Within DFT-r2SCAN, half-Heusler ZrPdPb is found to have a density-of-states mass of conduction electrons of 1.5 m₀, a N_c at 300 K of 4.8e+19 per cm³, a spacing of the two lowest CBs of 0.98 eV, a hole effective mass m_p* of 0.69 m₀, a hole density-of-states effective mass of 2.1 m₀ and a valence band effective density of states N_v at 300 K of 7.6e+19 per cm³.
Tb4N2Te3 in Pnna was studied in r2SCAN+rVV10, where its density-of-states mass of conduction electrons equals 2.7 m₀, its N_c at 300 K equals 1.1e+20 per cm³, its spacing of the two lowest CBs equals 0.00 eV, its hole effective mass m_p* equals 0.43 m₀, its hole density-of-states effective mass equals 0.71 m₀ and its valence band effective density of states N_v at 300 K equals 1.5e+19 per cm³.
C7H15ClN2O4 in P1 was studied in r2SCAN+rVV10, where its density-of-states mass of conduction electrons equals 0.79 m₀, its N_c at 300 K equals 1.7e+19 per cm³, its spacing of the two lowest CBs equals 0.79 eV, its hole effective mass m_p* equals 6.3 m₀, its hole density-of-states effective mass equals 5.4 m₀ and its valence band effective density of states N_v at 300 K equals 3.2e+20 per cm³.
Within r2SCAN+U, NaMnF4 in P21/c is found to have a density-of-states mass of conduction electrons of 13 m₀, a N_c at 300 K of 1.2e+21 per cm³, an energy difference from the first conduction band to the next with the same spin of 0.00 eV, an exchange splitting between the conduction band minima of the two spin channels of 1.75 eV, a hole effective mass m_p* of 3.8 m₀ and a hole density-of-states effective mass of 3.2 m₀.
Within DFT-r2SCAN, CuIrS2 in C2/m is found to have a density-of-states mass of conduction electrons of 1.9 m₀, a N_c at 300 K of 6.8e+19 per cm³, a spacing of the two lowest CBs of 0.73 eV, a hole effective mass m_p* of 0.97 m₀, a hole density-of-states effective mass of 2.2 m₀ and a valence band effective density of states N_v at 300 K of 8.3e+19 per cm³.
Within r2SCAN+rVV10, C12H16Br2CuN4O2 in P-1 is found to have a density-of-states mass of conduction electrons of 13 m₀, a N_c at 300 K of 1.1e+21 per cm³, an energy difference from the first conduction band to the next with the same spin of 1.14 eV, a hole effective mass m_p* of 3.4 m₀, a hole density-of-states effective mass of 3.9 m₀ and a valence band effective density of states N_v at 300 K of 2e+20 per cm³.
K4Ag3O6 in C2/m was studied in DFT-r2SCAN, where its density-of-states mass of conduction electrons equals 15 m₀, its N_c at 300 K equals 1.4e+21 per cm³, its energy difference from the first conduction band to the next with the same spin equals 0.05 eV, its hole effective mass m_p* equals 3.6 m₀, its hole density-of-states effective mass equals 6.2 m₀ and its valence band effective density of states N_v at 300 K equals 3.9e+20 per cm³.
RbCaYBr6 in P-31c was studied in r2SCAN+rVV10, where its density-of-states mass of conduction electrons equals 14 m₀, its N_c at 300 K equals 1.3e+21 per cm³, its spacing of the two lowest CBs equals 0.00 eV, its hole effective mass m_p* equals 4.5 m₀, its hole density-of-states effective mass equals 10 m₀ and its valence band effective density of states N_v at 300 K equals 7.9e+20 per cm³.
ordered K0.2Na0.8H in C2/m was studied in DFT-r2SCAN, where its density-of-states mass of conduction electrons equals 1.2 m₀, its N_c at 300 K equals 3.4e+19 per cm³, its spacing of the two lowest CBs equals 1.07 eV, its hole effective mass m_p* equals 2.7 m₀, its hole density-of-states effective mass equals 9.2 m₀ and its valence band effective density of states N_v at 300 K equals 7e+20 per cm³.
UHSeI in R3m was studied in r2SCAN+rVV10, where its density-of-states mass of conduction electrons equals 2.5 m₀, its N_c at 300 K equals 1e+20 per cm³, its energy difference from the first conduction band to the next with the same spin equals 0.77 eV, its exchange splitting between the conduction band minima of the two spin channels equals 1.30 eV, its hole effective mass m_p* equals 7.4 m₀ and its hole density-of-states effective mass equals 8.7 m₀.
CeUCl6 in P-6 was studied in r2SCAN+U, where its density-of-states mass of conduction electrons equals 21 m₀, its N_c at 300 K equals 2.4e+21 per cm³, its energy difference from the first conduction band to the next with the same spin equals 0.00 eV, its hole effective mass m_p* equals 18 m₀, its hole density-of-states effective mass equals 14 m₀ and its valence band effective density of states N_v at 300 K equals 1.3e+21 per cm³.
Dy2Zn(SO4)2(TeO3)2 in P-1 was studied in DFT-r2SCAN, where its density-of-states mass of conduction electrons equals 3.5 m₀, its N_c at 300 K equals 1.7e+20 per cm³, its spacing of the two lowest CBs equals 0.30 eV, its hole effective mass m_p* equals 5.2 m₀, its hole density-of-states effective mass equals 7.1 m₀ and its valence band effective density of states N_v at 300 K equals 4.7e+20 per cm³.
Within r2SCAN+rVV10, K4Na2BiAs in P-6m2 is found to have a density-of-states mass of conduction electrons of 0.12 m₀, a N_c at 300 K of 1.1e+18 per cm³, a spacing of the two lowest CBs of 1.91 eV, a hole effective mass m_p* of 1.9 m₀, a hole density-of-states effective mass of 3.7 m₀ and a valence band effective density of states N_v at 300 K of 1.8e+20 per cm³.
NbVRu2Sb2 in Pm was studied in DFT-r2SCAN, where its density-of-states mass of conduction electrons equals 0.69 m₀, its N_c at 300 K equals 1.4e+19 per cm³, its spacing of the two lowest CBs equals 0.03 eV, its hole effective mass m_p* equals 0.76 m₀, its hole density-of-states effective mass equals 1.2 m₀ and its valence band effective density of states N_v at 300 K equals 3.3e+19 per cm³.
Within r2SCAN+rVV10, BC9N2Br2Cl5F2 in P-1 is found to have a density-of-states mass of conduction electrons of 6.5 m₀, a N_c at 300 K of 4.2e+20 per cm³, a spacing of the two lowest CBs of 0.02 eV, a hole effective mass m_p* of 9.0 m₀, a hole density-of-states effective mass of 7.8 m₀ and a valence band effective density of states N_v at 300 K of 5.5e+20 per cm³.
Within r2SCAN+rVV10, CsAu2PS4 in I222 is found to have a density-of-states mass of conduction electrons of 1.0 m₀, a N_c at 300 K of 2.6e+19 per cm³, a spacing of the two lowest CBs of 0.73 eV, a hole effective mass m_p* of 0.77 m₀, a hole density-of-states effective mass of 0.87 m₀ and a valence band effective density of states N_v at 300 K of 2e+19 per cm³.